{"compound": "Al16Pd7Ti6", "space_group": "No. 225", "method": "r2SCAN", "plasma energy [eV]": 2.7, "root mean square Fermi speed [×10⁶ m/s]": 0.38, "coupling weighted logarithmic mean phonon energy [meV]": 12, "coupling weighted root mean square phonon energy [meV]": 18, "lambda times mean square phonon energy [meV²]": 210, "phonon energy below which half of lambda lies [meV]": 12}